LuAg2GaO4 (P1) was studied in MACE-MPA-0 (machine-learned potential), where its formation energy equals -1.89 eV/atom.
Within SCAN, CSiO4 (P-3m1) (remark: doubtful: it includes the strain energy of another functional's geometry) is found to have a formation energy of -1.57 eV/atom.
Within MACE-MPA-0 (machine-learned potential), CdZnS2 (P-6m2) is found to have a formation energy of -0.54 eV/atom.
Co2PtNiSi4 (Pm) was studied in DFT (PBE), where its formation energy equals -0.56 eV/atom.
Within PET-OMat-S (machine-learned potential), NiCu3 (Cmmm) is found to have a formation energy of 0.04 eV/atom.
Within DFT (PBEsol), Mg2CdZnO4 (P4/mmm) is found to have a formation energy of -1.89 eV/atom.
Within DFT-LDA, TaSi (Cmmm) is found to have a formation energy of -0.29 eV/atom.
Within DFT (PBE), TaNb4N5 (R-3m) is found to have a formation energy of -0.97 eV/atom.
Within DFT (PBE), Ti2GeSi3 (C222) is found to have a formation energy of -0.51 eV/atom.
SiAl6 (C2/m) was studied in revPBE+D3(BJ) (remark: doubtful: it includes the strain energy of another functional's geometry), where its formation energy equals 0.04 eV/atom.
Within DFT (PBEsol), In2AlGaS6 (Cm) (remark: doubtful: it includes the strain energy of another functional's geometry) is found to have a formation energy of -0.70 eV/atom.
Within vdW-DF2, InBN2 (P-6m2) is found to have a formation energy of 0.98 eV/atom.
Within r2SCAN meta-GGA, In2Ga2NSb3 (R3m) is found to have a formation energy of 0.15 eV/atom.
Within SevenNet-0 (machine-learned potential), K6O2BrI (P4/mmm) is found to have a formation energy of -1.36 eV/atom.
FeCoPtNi (Pmmm) was studied in DFT-LDA (remark: doubtful: it includes the strain energy of another functional's geometry), where its formation energy equals -0.09 eV/atom.
Ca4Al2TaNbO12 (I4/mmm) was studied in DFT (PBEsol) (remark: doubtful: it includes the strain energy of another functional's geometry), where its formation energy equals -3.07 eV/atom.
Within MACE-MPA-0+D3(BJ) (machine-learned potential), LiPO2H2 (C2/m) (remark: doubtful: it relaxed to a cell whose proportions differ from the given one's by over 8%) is found to have a formation energy of -1.53 eV/atom.
Within MACE-MPA-0 (machine-learned potential), LiLaSb2O7 (I-4m2) is found to have a formation energy of -2.06 eV/atom.
β-CdP2 (P43212) was studied in PET-OMat-S (machine-learned potential), where its formation energy equals -0.12 eV/atom.
Within DFT (PBEsol), CsAu3SbCl (P3m1) (remark: doubtful: it includes the strain energy of another functional's geometry) is found to have a formation energy of -0.25 eV/atom.
BaGeZr2O6 (Pmm2) was studied in DFT (PBEsol) (remark: doubtful: it includes the strain energy of another functional's geometry), where its formation energy equals -2.87 eV/atom.
Within DFT-LDA, TaPdGe (P4/nmm) (remark: doubtful: it includes the strain energy of another functional's geometry) is found to have a formation energy of -0.23 eV/atom.
Within PBE+U, GdZn2Ge (Pnma) is found to have a formation energy of -0.34 eV/atom.
Hg7S6Se (Imm2) was studied in LAK (remark: doubtful: it includes the strain energy of another functional's geometry), where its formation energy equals -0.05 eV/atom.
Within PBE+D3(BJ), Tl4Ga4SSe7 (P3m1) is found to have a formation energy of -0.32 eV/atom.
HfTa3C4 (Pm-3m) was studied in DFT (PBE), where its formation energy equals -0.75 eV/atom.
ZrTa2Mn3Si6 (Immm) was studied in DFT (PBE), where its formation energy equals -0.57 eV/atom.
BaNCSCl (P21/m) was studied in DFT (PBE), where its formation energy equals -1.16 eV/atom.
CaBi2Pb (P4/mmm) was studied in WC, where its formation energy equals -0.43 eV/atom.
Within DFT (PBEsol), Ba3Sr (P63/mmc) is found to have a formation energy of 0.01 eV/atom.
GeHf5N8 (Pm) was studied in revPBE (remark: doubtful: it includes the strain energy of another functional's geometry), where its formation energy equals -1.13 eV/atom.
Within DFT-LDA, Mo2SeTe3 (P-3m1) (P-3m1 configuration, 20% heteroatomic pairs) (remark: doubtful: it includes the strain energy of another functional's geometry) is found to have a formation energy of -0.37 eV/atom.